Calculated properties

- substitutional Ta on the Al site at the Σ3 (112)[1-10] symmetric tilt grain boundary of CsCl-type IrAl, substitutional at the most open Al site, one solute per 0.88 nm²: r2SCAN meta-GGA (remark: not checked against measurements) E_seg vs. substitutional solute in bulk IrAl (E_seg < 0: segregation favored) -0.94 eV